DFT results

* half-Heusler AuMgSn (F-43m, No. 216): PW91 formation energy -0.5 eV atom⁻¹
* intermetallic Pr2Co15Al2 (R-3m, No. 166): DFT (PBE) formation energy -0.1 eV atom⁻¹
* CdHg3S3Te (P3m1, No. 156): DFT (PBEsol) volumetric mass density 7.089 g/cm^3, mean NN distance 2.575 Å, cell length a 4.262 Å, c-axis length 13.97 Å, mean bond length between the Hg site and its 4 nearest neighbours 2.638 Å
* Ni (Fm-3m, No. 225): DFT (r2SCAN) D(E) averaged from about 0.2 eV below to about 0.2 eV above E_F 1.317 states/eV per atom, ⟨v_F⟩ 3.353 10⁵ m/s, spin polarization ratio near the Fermi energy -78.25 %, G_VRH 107.0 GPa, Young's modulus E in the Hill approximation 277.3 GPa, elastic tensor component C11 316.0 GPa [experiment: shear modulus = 80 GPa, Young's modulus = 200 GPa (fcc), C11 = 251 GPa (298 K)]
* CdPSe3 (R-3, No. 148): r2SCAN+D3(BJ) computed lowest direct bandgap 1.974 eV
* MgZn5O6 (P-4m2), -1.5% uniaxial strain along [100]: DFT (PBE) volume per atom 12 A^3/atom
* barium aluminum hafnium oxide BaAl2HfO6 (R3, No. 146): DFT (PBEsol) electron band mass 0.40 m_0
* Li3BiS3 (R3c), at 15 GPa: DFT (PBEsol) computed lowest direct bandgap 2.184 eV
* Mn3CoCu2Al6 (P4/mmm), at 5 GPa: DFT (PBEsol) cell length a 2.792 Å, c-axis length 18.64 Å, volumetric mass density 5.860 g/cm^3, mean NN distance 2.499 Å, d_min(Al–first shell) 2.426 Å, d_max from Al to its first coordination shell 2.820 Å
* rutile (O2Ti): DFT (LDA) formation energy -3.4 eV atom⁻¹ [experiment: formation enthalpy = -944 kJ/mol (rutile, 298 K)]
* shandite-type In2Ni3S2: SevenNet-l3i5 (machine-learned potential) volume per atom 16 A^3/atom
* Ge4SSe2Te (Pm, No. 6): vdW-DF-cx (remark: doubtful: it includes the strain energy of another functional's geometry) formation energy -0.2 eV atom⁻¹
* SSeSi (P3m1, No. 156): PBE+D3(BJ) (remark: without LO-TO splitting) highest Γ-point phonon frequency 516 cm-1
* yttrium magnesium silicide YMg3Si2 (P6/mmm, No. 191), on the lattice of YAg3Si2: DFT (PBEsol) D(E) averaged from about 0.2 eV below to about 0.2 eV above E_F 0.434 states/eV per atom
* zirconium titanium oxide ZrTiO4 (I-4m2, No. 119), -1% biaxial strain in the (001) plane: PET-MAD-S 1.6 (machine-learned potential) strain-induced change in total energy 2.121 meV atom⁻¹, average in-plane normal stress (+ tensile, − compressive) -2.637 GPa
* titanium nickel silicide TiNiSi2 (P4/mmm, No. 123): DFT (r2SCAN) D(E) averaged from about 0.2 eV below to about 0.2 eV above E_F 0.458 states/eV per atom